We ran r2SCAN on Zr3B4C(01-15) surface (R-3m) and found that its surface energy is 2.84 J/m2. When In2GaAlP4 (P2221) is calculated with r²SCAN+rVV10, the shear modulus is 43 GPa and the Young's modulus is 109 GPa. We ran r2SCAN on Mn4FeCo3(011) surface (Immm) and found that its surface energy is 2.37 J/m2. We ran r2SCAN on cubic perovskite CsHgF3 (Pm-3m) and found that its net moment is 0.00 μB/atom. We ran r2SCAN on interstitial N (N_i) in EuAl3 (P6_3/mmc) and found that its binding energy of one added N atom is 1.46 eV, its volume that one added N atom takes up is 3.2 Å³ and its change of the cell's net moment with one N atom added is -0.14 μB. We ran HSE06 on Mg7Zn2As2Te6 (P-4m2) and found that its calculated band gap is 0.88 eV. When PbCu16In8B7HSe31 (P1) is calculated with r²SCANh, the energy of formation is -0.38 eV/atom. When Ti4AlSn2N2 (P-6m2) is calculated with r2SCAN, the energy of formation is -1.02 eV/atom.